Simulation summary

At the PET-OMAD-S (machine-learned potential) level, Pb2Sn2Te3Se (Cm) shows a Debye temperature (elastic) of 179.4 K.